Calculated properties

When C20H22Br2N2O2 (space group P-1) is calculated with r²SCAN+SOC, the spin splitting of the valence band is 0.00 meV, the valence-band spin-splitting strength αv is 0.00 eV Å, the spin splitting of the conduction band is 0.00 meV and the spin-splitting coefficient αCB is 0.00 eV Å.

We ran r²SCAN+SOC on Bi2Rb2S3F2 (space group C2/m) and found that its spin splitting of the valence band is 0.00 meV, its valence-band spin-splitting strength αv is 0.00 eV Å, its spin splitting of the conduction band is 0.00 meV and its spin-splitting coefficient αCB is 0.00 eV Å.

When Rb4CdCl6 (space group R-3c) is calculated with r²SCAN+SOC, the spin splitting of the valence band is 0.00 meV, the valence-band spin-splitting strength αv is 0.00 eV Å, the spin splitting of the conduction band is 0.00 meV and the spin-splitting coefficient αCB is 0.00 eV Å.

We ran r²SCAN+SOC on Re2P5 (space group P-1) and found that its spin splitting of the valence band is 0.00 meV, its valence-band spin-splitting strength αv is 0.00 eV Å, its spin splitting of the conduction band is 0.00 meV and its spin-splitting coefficient αCB is 0.00 eV Å.

We ran r²SCAN+SOC on AlLi5S4 (space group P21/m) and found that its spin splitting of the valence band is 0.00 meV, its valence-band spin-splitting strength αv is 0.00 eV Å, its spin splitting of the conduction band is 0.00 meV and its spin-splitting coefficient αCB is 0.00 eV Å.

We ran r²SCAN+SOC on GaBa2LiSe4 (space group P21/m) and found that its spin splitting of the valence band is 0.00 meV, its valence-band spin-splitting strength αv is 0.00 eV Å, its spin splitting of the conduction band is 0.00 meV and its spin-splitting coefficient αCB is 0.00 eV Å.

When TcBaO4I (space group C2/m) is calculated with r²SCAN+SOC, the spin splitting of the valence band is 0.00 meV, the valence-band spin-splitting strength αv is 0.00 eV Å, the spin splitting of the conduction band is 0.00 meV and the spin-splitting coefficient αCB is 0.00 eV Å.

When TlZnP3O9 (space group Pbcm) is calculated with r²SCAN+SOC, the spin splitting of the valence band is 0.00 meV, the valence-band spin-splitting strength αv is 0.00 eV Å, the spin splitting of the conduction band is 0.00 meV and the spin-splitting coefficient αCB is 0.00 eV Å.

We ran r²SCAN+SOC on Cs2PdPoO6 (space group P-3m1) and found that its spin splitting of the valence band is 0.00 meV, its valence-band spin-splitting strength αv is 0.00 eV Å, its spin splitting of the conduction band is 0.00 meV and its spin-splitting coefficient αCB is 0.00 eV Å.

We ran r²SCAN+SOC on C10H8N8 (space group P-1) and found that its spin splitting of the valence band is 0.00 meV, its valence-band spin-splitting strength αv is 0.00 eV Å, its spin splitting of the conduction band is 0.00 meV and its spin-splitting coefficient αCB is 0.00 eV Å.

We ran r²SCAN+SOC on magnesium hydride (space group Pbca) and found that its spin splitting of the valence band is 0.00 meV, its valence-band spin-splitting strength αv is 0.00 eV Å, its spin splitting of the conduction band is 0.00 meV and its spin-splitting coefficient αCB is 0.00 eV Å.

We ran r²SCAN+SOC on molybdic oxide-II (space group P21/m) and found that its spin splitting of the valence band is 0.00 meV, its valence-band spin-splitting strength αv is 0.00 eV Å, its spin splitting of the conduction band is 0.00 meV and its spin-splitting coefficient αCB is 0.00 eV Å.

When La2O4 (space group Amm2) is calculated with r²SCAN+SOC, the spin splitting of the valence band is 0.00 meV, the spin splitting of the conduction band is 2 meV and the spin-splitting coefficient αCB is 0.08 eV Å.

When K2Zn3F8 (space group C2/m) is calculated with r²SCAN+SOC, the spin splitting of the valence band is 0.00 meV, the valence-band spin-splitting strength αv is 0.00 eV Å, the spin splitting of the conduction band is 0.00 meV and the spin-splitting coefficient αCB is 0.00 eV Å.

We ran r²SCAN+SOC on ordered CuGa0.5Al0.5O2 (space group P-3m1) and found that its spin splitting of the valence band is 0.00 meV, its valence-band spin-splitting strength αv is 0.00 eV Å, its spin splitting of the conduction band is 0.00 meV and its spin-splitting coefficient αCB is 0.00 eV Å.

We ran r²SCAN+SOC on C8H16N2O6Zn (space group P21/c) and found that its spin splitting of the valence band is 0.00 meV, its valence-band spin-splitting strength αv is 0.00 eV Å, its spin splitting of the conduction band is 0.00 meV and its spin-splitting coefficient αCB is 0.00 eV Å.

We ran r²SCAN+SOC on RaReH9 (space group P63/mmc) and found that its spin splitting of the valence band is 0.00 meV, its valence-band spin-splitting strength αv is 0.00 eV Å, its spin splitting of the conduction band is 0.00 meV and its spin-splitting coefficient αCB is 0.00 eV Å.

We ran r²SCAN+SOC on ZnGa2Te2Se2 (space group P1) and found that its spin splitting of the valence band is 6 meV, its valence-band spin-splitting strength αv is 0.23 eV Å, its spin splitting of the conduction band is 0.00 meV and its spin-splitting coefficient αCB is 0.28 eV Å.

We ran r²SCAN+SOC on FrRbTl2Cl8 (space group I-4) and found that its spin splitting of the valence band is 20 meV, its valence-band spin-splitting strength αv is 0.07 eV Å and its spin splitting of the conduction band is 0.00 meV.

We ran r²SCAN+SOC on LaTaO4 (space group Cmc21) and found that its spin splitting of the valence band is 12 meV, its spin splitting of the conduction band is 52 meV and its spin-splitting coefficient αCB is 0.46 eV Å.

We ran r²SCAN+SOC on AcNaP2S6 (space group P-1) and found that its spin splitting of the valence band is 0.00 meV, its valence-band spin-splitting strength αv is 0.00 eV Å, its spin splitting of the conduction band is 0.00 meV and its spin-splitting coefficient αCB is 0.00 eV Å.

When C7H16ClNO4 (space group P21) is calculated with r²SCAN+SOC, the spin splitting of the valence band is 5 meV and the spin splitting of the conduction band is 0.00 meV.

We ran r²SCAN+SOC on C10H5FO3 (space group P-1) and found that its spin splitting of the valence band is 0.00 meV, its valence-band spin-splitting strength αv is 0.00 eV Å, its spin splitting of the conduction band is 0.00 meV and its spin-splitting coefficient αCB is 0.00 eV Å.

When C13H12Cl2N4OPb (space group P-1) is calculated with r²SCAN+SOC, the spin splitting of the valence band is 0.00 meV, the valence-band spin-splitting strength αv is 0.00 eV Å, the spin splitting of the conduction band is 0.00 meV and the spin-splitting coefficient αCB is 0.00 eV Å.